First-principles data

Task: estimate the harmonic transition-state theory on optB88-vdW//rev-vdW-DF2 result for the reaction N2O* → NO* + N* on Ru(0001) precovered with 2.9 CH2CHCH2 per nm² (1.02 nm² cell) (remark: the same calculation in rev-vdW-DF2 missed its lab check on clean surfaces' barriers).
Answer: log10 k_fwd (s⁻¹) at 200 °C 12.0, log10 k_fwd (s⁻¹) at 300 °C 12.2, log10 k_fwd (s⁻¹) at 400 °C 12.3, log10 of the reverse rate constant in s⁻¹ at 300 °C, per site at unit coverages -5.3 and decadic logarithm of the reactive sticking coefficient at 300 °C in the absence of blocking by the layer 0.0

Task: estimate the harmonic transition-state theory on rev-vdW-DF2 result for the reaction Ir(CH2CHCHCH2)(Cp)* → Ir(CH2CHCHCH2)* + (Cp)* on Ir(111) precovered with 5.6 CO per nm² (1.61 nm² cell) (remark: this method missed its lab check on clean surfaces' barriers; the saddle is mainly another motion than the bond's breaking; may be too fast, as any rise to the separated fragments isn't counted).
Answer: log10 k_fwd (s⁻¹) at 200 °C 2.7, log10 k_fwd (s⁻¹) at 300 °C 4.2 and log10 k_fwd (s⁻¹) at 400 °C 5.3

Task: estimate the harmonic transition-state theory on rev-vdW-DF2 result for BH3* → BH2* + H* on Mo(321) precovered with 3.0 (CH3)3CN/nm² (1.67 nm² cell) (remark: this method missed its lab check on clean surfaces' barriers; the layer rearranges into a lower form than its reference; the layer has a lower arrangement that the search missed; counts from the reactant's rearranged layer; the search may have missed a lower arrangement of the layer).
Answer: log10 k_fwd (s⁻¹) at 200 °C 13.0, log10 k_fwd (s⁻¹) at 300 °C 13.1, log10 k_fwd (s⁻¹) at 400 °C 13.1 and log10 of the reverse rate constant in s⁻¹ at 300 °C, per site at unit coverages 6.8

Task: estimate the harmonic transition-state theory on r2SCAN+rVV10//rev-vdW-DF2 result for the reaction Rh(acac)(cod)* → Rh(acac)* + cod* on Rh(211) precovered with 7.9 O per nm² (1.78 nm² cell, acac: acetylacetonate, cod: 1,5-cyclooctadiene) (remark: the same calculation in rev-vdW-DF2 missed its lab check on clean surfaces' barriers; the surface itself rearranges; DFT didn't follow the whole path; the slab's lower magnetic state isn't used; may be too fast, as any rise to the separated fragments isn't counted).
Answer: log10 k_fwd (s⁻¹) at 200 °C -1.2, log10 k_fwd (s⁻¹) at 300 °C 1.5 and log10 k_fwd (s⁻¹) at 400 °C 3.4